Rh (Fm-3m), migration of the W_Rh–V_Rh pair, path: the lowest for long-range travel by r²SCAN -> migration energy barrier 2.27 eV
gas-phase dissociative ionization e⁻ + SiF3(Me-amd) → SiF3⁺ + Me-amd + 2 e⁻, Me-amd: N,N'-dimethylacetamidinato by ωB97M-V//ωB97X-D3(BJ) (remark: not checked against measurements) -> minimum energy thermochemically required for the reaction at 0 K 13.80 eV
gaseous Mo(OEt)⁺, quintet, cation of: ethoxomolybdenum by ωB97X-D3(BJ) -> Hirshfeld charge of the molybdenum atom 0.92 e, q_Hirshfeld(OEt) 0.08 e, Hirshfeld spin population on the Mo atom 3.91, sum of Hirshfeld atomic spin populations over the ethoxide ligand 0.09
reaction SiOC(CH3)(CHC(CH3)(O))* → acac* + Si* on Ru/Si-terminated CsCl-type RuSi(110), acac: acetylacetonate by rev-vdW-DF2 (remark: this method missed its lab check) -> activation energy from the adsorbed reactant 0.77 eV
Sb(NMe2)3 adsorbed on α-cristobalite SiO2(101) with 4.9 single silanols per nm², coverage 0.61 per nm², intact by r²SCAN+rVV10 (remark: at best metastable, as a reacted form is lower in r2SCAN+rVV10) -> shortest H-bond distance r(H···N), surface O-H donor 1.70 Å, maximum change in Sb–N bond length upon adsorption 0.064 Å, maximum change in C–N bond length upon adsorption 0.025 Å
B/P co-doped amorphous silica (3 B and 2 P per 14 Si, Si28B6P4O75 supercell), reaction B-O + HF → B-F + H-O of one molecule with one B-O bond, mean over 3 typical bonds by rev-vdW-DF2 on r²SCAN+rVV10 geometries (remark: the same calculation in r2SCAN+rVV10 missed its lab check on reaction energies; the glass is a bond-switching model; at some sites the attacked bond doesn't fully break) -> ΔE_r with respect to the isolated gas molecule and the empty glass host (exothermic if < 0) -0.24 eV
the reaction Al(CH3CH(CH2)CH3)(Me-amd)* → Al(Me-amd)* + CH3CH(CH2)CH3* on Al-terminated RuAl(100), Me-amd: N,N'-dimethylacetamidinate by r²SCAN+rVV10//rev-vdW-DF2 (remark: the same calculation in rev-vdW-DF2 missed its lab check; the barrier may be far too high, as the path may not begin at the reactant's lowest pose) -> activation energy from the adsorbed reactant 1.14 eV
Sc_Al–V_N pair at the 180° domain wall lying in the (21-30) plane of wurtzite AlN, an IDB* with a kink every 2½ cells, whose step moves those kinks, charge +1, defect at (0.333, 0.667, 0) and (0.667, 0.333, 0) of the non-polar parent's cell, one defect per 82 Å² of wall by HSE06 on r²SCAN+rVV10 geometries (remark: not checked against measurements) -> pristine-wall migration barrier for the same area of wall 1.011 eV